Calculated properties

Crystal & Symmetry & Theory & DOS within ~0.4 eV of E$_{F}$ [states/eV per atom] & Spin polarization near E$_{F}$ [%] & Largest on-site spin moment [Bohr magnetons] & measured \\
\hline
CoFe & R-3m, No. 166 & PBEsol & 1.304 & -33.36 & 2.349 & CoFe (ordered CsCl type, Pm-3m): ordered moment = 3.05 μB (for Fe, approximate) \\